| Crystal | Space group | Functional | Formation energy [eV/atom] |
|---|---|---|---|
| Sn₂GeS₃ | P3̄m1, trigonal | PET-MAD-S 1.6 (machine-learned potential) | -0.33 |